compound, space group, theory, remark, energy of mixing from Mg2Pt2Ga and Mg2Au2Ga in the Immm structure [meV/atom]
GaAuPtMg₂, No. 15, PBEsol, doubtful, -8.513
Ga₂AuPt₃Mg₄, No. 5, r²SCAN+rVV10, doubtful: it includes the strain energy of another functional's geometry, -5.493